{"compound": "FeNiO₁₂V₄", "space_group": "C2", "method": "r²SCAN+U and HSE06", "largest longitudinal e [C/m²]": 0.13, "largest longitudinal d [pC/N]": 3.9, "largest shear d [pC/N]": 11.8, "size of hydrostatic d [pC/N]": 0.5, "largest longitudinal g [mV m/N]": 44.2, "largest thickness coupling k2 [%]": 0.2}
{"compound": "huntite C₄CaMg₃O₁₂", "method": "DFT-r2SCAN", "largest longitudinal e [C/m²]": 0.41, "largest longitudinal d [pC/N]": 4.9, "largest shear d [pC/N]": 12.2, "size of hydrostatic d [pC/N]": 0.0, "largest longitudinal g [mV m/N]": 66.3, "largest thickness coupling k2 [%]": 1.1}
{"compound": "B₇FMg₃O₁₃", "space_group": "R3c", "method": "DFT-r2SCAN", "largest longitudinal e [C/m²]": 0.52, "largest longitudinal d [pC/N]": 2.4, "largest shear d [pC/N]": 2.8, "size of hydrostatic d [pC/N]": 1.9, "largest longitudinal g [mV m/N]": 48.4, "largest thickness coupling k2 [%]": 2.4}
{"compound": "ordered WTe₀.₅Se₁.₅", "space_group": "P3m1", "method": "r²SCAN+rVV10 and r²SCAN", "largest longitudinal e [C/m²]": 0.15, "largest longitudinal d [pC/N]": 3.1, "largest shear d [pC/N]": 2.3, "size of hydrostatic d [pC/N]": 3.0, "largest longitudinal g [mV m/N]": 50.1, "largest thickness coupling k2 [%]": 0.7}
{"compound": "FNb₃O₇", "space_group": "Cm", "method": "DFT-r2SCAN", "largest longitudinal e [C/m²]": 1.82, "largest longitudinal d [pC/N]": 7.3, "largest shear d [pC/N]": 6.8, "size of hydrostatic d [pC/N]": 4.7, "largest longitudinal g [mV m/N]": 47.4, "largest thickness coupling k2 [%]": 7.9}
{"compound": "Ba2Ca2BiSbS", "space_group": "I4mm", "method": "r²SCAN+rVV10 and r²SCAN", "largest longitudinal e [C/m²]": 0.06, "largest longitudinal d [pC/N]": 0.8, "largest shear d [pC/N]": 0.6, "size of hydrostatic d [pC/N]": 0.6, "largest longitudinal g [mV m/N]": 5.4, "largest thickness coupling k2 [%]": 0.0}
{"compound": "MgHgSe2", "space_group": "Cm", "method": "r²SCAN+rVV10 and r²SCAN", "largest longitudinal e [C/m²]": 0.36, "largest longitudinal d [pC/N]": 8.3, "largest shear d [pC/N]": 14.5, "size of hydrostatic d [pC/N]": 0.6, "largest longitudinal g [mV m/N]": 79.1, "largest thickness coupling k2 [%]": 1.6}
{"compound": "MgCd4Te5", "space_group": "I-4m2", "method": "r²SCAN+rVV10 and r²SCAN", "largest longitudinal e [C/m²]": 0.12, "largest longitudinal d [pC/N]": 3.1, "largest shear d [pC/N]": 5.7, "size of hydrostatic d [pC/N]": 0.0, "largest longitudinal g [mV m/N]": 36.1, "largest thickness coupling k2 [%]": 0.2}